Compound	System	Functional	Remark	Length of the hop over the barrier [Å]	Largest net move of an atom of the glass in the hop over the barrier [Å]	Barrier of that single hop from its shallower side (at coarser settings) [eV]	Barrier of that single hop from its deeper side (at coarser settings) [eV]
GeSe2 glass	one Xe atom, one amorphous cell, at the diffusion path's bottleneck, nearest atom 2.04 Å from its center in the gas-free matrix, minimum penetrant–matrix distance Xe–Se 3.29 Å	r²SCAN+rVV10	a learned potential made the glass; the top is approximate, as no saddle converged	9.4	1.2	1.17	1.34